amorphous Sn15Se85 by r2SCAN+rVV10 (remark: a learned potential made the glass) → density 4.492 g/cm³, Young's modulus 13.2 GPa, mean coordination 2.32, mean bond length 2.472 Å, formation energy -0.0771 eV/atom
a-Ge28Ga23Se35Te14 by r2SCAN+rVV10 (remark: a learned potential made the glass) → density 4.985 g/cm³, Young's modulus 36.3 GPa, mean coordination 3.26, mean bond length 2.531 Å, formation energy -0.262 eV/atom
Fe63B14Co13W10 metallic glass by r²SCAN (remark: a learned potential made the glass) → density 9.212 g/cm³, mean coordination 12.4, mean bond length 2.535 Å, formation energy 0.125 eV/atom
amorphous 84.4SiO2–8.7La2O3–6.9B2O3 (mol%) by r2SCAN+rVV10 (remark: a learned potential made the glass) → density 2.957 g/cm³, Young's modulus 59.0 GPa, mean coordination of the cations 4.25, mean bond length 1.801 Å, formation energy -3.03 eV/atom